DFT results

Calculations on TlCu₃S₂ (C2/m) with GGA-PBEsol yield a formation energy per atom of -0.24 eV/atom. In experiments on it, the formation enthalpy is -145.8 kJ/mol (298 K, EMF).
With WC, we obtain for Pb2TiSnO6 (P4mm) (remark: doubtful: it includes the strain energy of another functional's geometry) a formation energy per atom of -1.93 eV/atom.
With optB88-vdW, we obtain for Ta₄AuC₂As (P6̄m2) (remark: doubtful: it includes the strain energy of another functional's geometry) a formation energy per atom of -0.58 eV/atom.
With GGA-PBEsol, we obtain for K₃AuC₄N₄ (R3c) a formation energy per atom of -0.13 eV/atom.
With RPA@r2SCAN, we obtain for LiPtH (P4/mmm) a formation energy per atom of -0.34 eV/atom.
With MACE-MPA-0 (machine-learned potential), we obtain for YTi₂TaO₈ (I4̄m2) a formation energy per atom of -3.15 eV/atom.
Calculations on HfTaCu (P4/mmm) with GGA-PBEsol yield a formation energy per atom of 0.04 eV/atom.
Calculations on AgCuIn2S4 (I-4) with GGA-PBEsol yield a formation energy per atom of -0.48 eV/atom.
With BEEF-vdW, we obtain for ReMo₂S₅Te (Cm) a formation energy per atom of -0.59 eV/atom.
With PET-MAD-S 1.6 (machine-learned potential), we obtain for BaPd₂Au₄ (I4/mmm) a formation energy per atom of -0.39 eV/atom.
Calculations on Al₇P₄As₃ (R3) with AM05 (remark: doubtful: it includes the strain energy of another functional's geometry) yield a formation energy per atom of -0.47 eV/atom.
Calculations on MgYAg2Si2 (P-3m1) with r²SCAN yield a formation energy per atom of -0.34 eV/atom.
With DFT-LDA, we obtain for CsMg₄As₃ (P4/mmm) (remark: doubtful: it includes the strain energy of another functional's geometry) a formation energy per atom of -0.68 eV/atom.
Calculations on HfWTi₂Si₄ (Pmm2) with SevenNet-l3i5 (machine-learned potential) yield a formation energy per atom of -0.43 eV/atom.
Calculations on baddeleyite-type TaNO with DFT-LDA yield a formation energy per atom of -2.34 eV/atom.
Calculations on Ti₂Nb₄Ni₅Ru (I4mm) with r²SCAN yield a formation energy per atom of -0.24 eV/atom.